{"formula": "interstitial B at the (211) twin boundary in θ-CuAl2", "case": "1.36 at/nm² of solute", "xc": "r2SCAN + Landauer transport", "remark": "this method missed its lab check on pure metals' clean boundaries; may include another fault beside the boundary; may not be converged", "specific resistance added to the clean boundary's [fΩ m²]": 0.071, "specific resistance [fΩ m²]": 0.985, "mean electron reflection probability [%]": 48.4, "Landauer conductance per area [×10¹⁵ S/m²]": 0.4911}
{"formula": "amorphous InGaZnO4 (cooled at 270 K/ps)", "case": "O atom (neighbours Zn at 1.95 Å (which has 4 O), Zn at 1.97 Å (4 O), In at 2.21 Å (4 O), In at 2.49 Å (5 O); 3.15 Å from the defect) at an O vacancy (charge +1; the missing O was bonded to 1 In and 2 Zn; nearest metals Zn at 1.7 Å, In at 1.9 Å, Zn at 2.3 Å, In at 3.3 Å and Zn at 3.3 Å)", "xc": "r²SCAN", "remark": "a learned potential made the glass; it may ionize in a larger cell; this form is never the stable one in HSE06", "net s spin on the atom (in its PAW sphere) [electrons]": 0.009, "net p spin on the atom (in its PAW sphere) [electrons]": 0.079}
{"formula": "polar orthorhombic (Pca21) HfO2 with Ca on 3.12% of the cation sites and compensating vacancies on 1.56% of the O sites", "case": "(111) film at -3% biaxial strain, one quasi-random Hf31CaO63 cell, uniform polarization reversal through the tetragonal structure", "xc": "LDA", "remark": "the same calculation in r2SCAN+rVV10 missed its lab check; the tetragonal structure is no minimum here, so the path may pass by others; real films switch at far lower fields", "intrinsic coercive field from the path's steepest slope (forward) [MV/cm]": 10.0, "intrinsic coercive field from the path's steepest slope (backward) [MV/cm]": 7.4}
{"formula": "Mo–Cl bond cleavage in adsorbed MoCl, leaving Mo* and Cl*, on Mo₃Si(110) with Si termination", "xc": "rev-vdW-DF2", "Mo-Cl distance in the transition state (breaking bond) [Å]": 4.04, "magnitude of the transition state's imaginary frequency (rigid slab) [cm-1]": 64, "net Bader charge on the adsorbate in the transition state [e]": -0.39, "zero-point correction to the forward barrier [eV]": -0.01}